DFT results

vdW-DF3-opt2 gives C₁₄H₁₀Ga₂Cl₄O₄ [P1̄] (remark: doubtful) a CBM effective mass of 4.88 m₀.
GGA-PBEsol predicts that Co₂PtNiN [P4/mmm] (P = 10 GPa) has an elastic modulus C13 of 206.3 GPa, an elastic modulus C33 of 488.9 GPa, an elastic modulus C44 of 95.72 GPa, a maximum local spin moment of 1.374 μB, a Poisson's ratio νH in the Hill approximation of 0.326 and a longitudinal sound speed in the polycrystalline material of 6.081 km/s.
non-SCC DFTB+LJ (tight binding) predicts that Mo3S4 [R-3] (+1.5% shear strain between [11-20] and [0001]) (remark: doubtful: it relaxed to a cell whose proportions differ from the given one's by over 8%) has an energy relative to the unstrained structure of 1.419 meV/atom and a σ_shear of 1.391 GPa.
GGA-PBEsol gives V₅IrSi₂ [P4̄m2] an elastic modulus C33 of 498.9 GPa, an elastic modulus C44 of 123.5 GPa, a Poisson's ratio νH in the Hill approximation of 0.256, a longitudinal sound speed in the polycrystalline material of 7.100 km/s, a transverse acoustic velocity vT in polycrystalline form of 4.064 km/s and a θD^el of 577.7 K.
optB86b-vdW gives Ca₂FeO₃Br [P4/nmm] (remark: not the ground state; doubtful: it includes the strain energy of another functional's geometry) an E_form of -2.42 eV/atom.
GGA-PBEsol predicts that Mg₂Zn₃S₄Te [R3m] (remark: doubtful: the gap is so narrow that the bands may be crossed or inverted) has a computed energy band gap of 0.09 eV.
WC predicts that SrCoPdO₆ [P3̄1m] (remark: doubtful: a missing or small moment may come from starting with too little spin, or none) has an electronic DOS in a window of about ±0.4 eV centered on the Fermi energy of 0.683 states/eV per atom and a degree of spin polarisation around EF of -20.08 %.
GGA-PBEsol gives La₂Mo₄O₁₅ [P2₁/c] (ε_biax = +1% in the (001) plane, all other strains zero) a lowest zone-center optical phonon frequency (negative if imaginary) of 35.08 cm^-1.
r²SCAN gives AuGa4Sb [R-3m] an electronic DOS in a window of about ±0.2 eV centered on the Fermi energy of 0.377 states/eV per atom.
SevenNet-0 (machine-learned potential) gives BaPdLiGa [R3m] an E_form of -0.56 eV/atom.
r²SCAN gives Sc₅Rh₄Cu [P4/mmm] (under +1.5% shear between [100] and [001]) an average nearest-neighbor distance ⟨dNN⟩ of 2.774 Å, a minimum distance from Sc to its nearest neighbors of 2.770 Å and a largest Sc–ligand distance in the first coordination shell of 2.823 Å.
r²SCAN predicts that InCuAl₂O₄ [P6̄m2] (uniaxial strain ε = -0.75% along [112̄0]) (remark: without LO-TO splitting) has a maximum zone-center phonon frequency (no LO-TO splitting) of 815 cm^-1.
MACE-MPA-0 (machine-learned potential) predicts that Ca₂Ir₃Si [R3̄m] has a lowest zone-center optical phonon frequency (negative if imaginary) of 53.38 cm^-1.
r²SCAN gives Al₂F₃ [C2/m] (same cell size and shape as In₂F₃) a strong-absorption edge at α = 10 × 10⁴ cm⁻¹ of 1.120 eV, a R(589 nm) of 10.05 %, a RI at 589 nm of 1.241, an optical constant k at λ = 589 nm of 0.705, a RI at 193 nm of 1.367 and an optical constant k at λ = 193 nm of 1.085.
DFT-LDA gives WTa₂Si₂C₅ [R3m] an electronic DOS in a window of about ±0.2 eV centered on the Fermi energy of 0.397 states/eV per atom.
rVV10 predicts that Kr [P6₃/mmc] (remark: without LO-TO splitting) has a maximum zone-center phonon frequency (no LO-TO splitting) of 65 cm^-1.
PET-OMat-S (machine-learned potential) predicts that Cu₃BS₄ [I4̄2m] has a bulk modulus B of 95 GPa.
r2SCAN+SOC gives VPt₄Si₅ [P3m1] (biaxially strained by +1.6% in the (0001) plane) a computed energy band gap of 0.00 eV.
r2SCAN-L predicts that CsRuO₃ [R3̄m] (same cell size and shape as RbRuO₃) (remark: doubtful: the average over energy may be far from the value at the Fermi level itself, and can even change the other way) has an electronic DOS in a window of about ±0.2 eV centered on the Fermi energy of 0.469 states/eV per atom.
PBEsol+D3(BJ) gives ordered Cd₀.₅Zn₀.₅Se [P3m1] (biaxially strained by -3.6% in the (0001) plane) an average volume per atom of 23.2 Å3/atom.
PET-OMat-S (machine-learned potential) gives SrPd₅Ge₂ [Immm] (biaxially strained by +1.2% in the (001) plane) an energy relative to the unstrained structure of 2.511 meV/atom and a mean biaxial stress (tension positive) of 1.821 GPa.
r²SCAN predicts that C₄H₁₂Cl₂CoN₂₀ [P4nc] (P = 4 GPa) (remark: without LO-TO splitting) has a maximum zone-center phonon frequency (no LO-TO splitting) of 3587 cm^-1.
HSE predicts that Ti₂TlN [R3m] (remark: doubtful: it includes the strain energy of another functional's geometry) has an E_form of -1.02 eV/atom.
MS-B86bl predicts that rutile VO2 [P42/mnm] has an electronic DOS in a window of about ±0.2 eV centered on the Fermi energy of 0.437 states/eV per atom, a degree of spin polarisation around EF of 100 % and a maximum local spin moment of 1.124 μB.
SevenNet-0 (machine-learned potential) predicts that Co₃Ni₅ [Pmm2] (remark: without LO-TO splitting) has a maximum zone-center phonon frequency (no LO-TO splitting) of 288 cm^-1.
DFT-LDA predicts that C16H15 [P-1] (at 2 GPa) has a computed direct gap Eg,dir of 1.287 eV.
SevenNet-l3i5 (machine-learned potential) predicts that RbCuScF6 [P312] (remark: without LO-TO splitting) has a maximum zone-center phonon frequency (no LO-TO splitting) of 448 cm^-1.
GGA-PBEsol gives Zn3Pt2Ga4 [C2/m] an E_form of -0.30 eV/atom.
MACE-MPA-0 (machine-learned potential) predicts that Co₅NiS₈ [F4̄3m] has an E_form of -0.45 eV/atom.
HSE predicts that Mg2Pb3GeSn2S8 [C2/m] has an average volume per atom of 23.1 Å3/atom.
HSE predicts that Cd₄OS₃ [Pmn2₁] (uniaxial strain ε = +1.5% along [100]) has a computed direct gap Eg,dir of 1.823 eV, an energy relative to the unstrained structure of 1.072 meV/atom and a stress along the uniaxial loading direction (positive for tension) of 0.816 GPa.
r²SCAN gives La3SnN2 [I4/mmm] (at 2 GPa) a dilatation ΔV/V of -2.289 %.